## V_O near the a-Al$_{2}$O$_{3}$/β-Ga$_{2}$O$_{3}$($\bar{2}$01) interface, 1.0 Å into the amorphous Al2O3 from interface 2, at a site bonded to 3 Al
HISS results
remark: one site in one model; shallow levels aren't counted; a lower structure may be missing
stable charge across the gap of β-Ga2O3: 2 e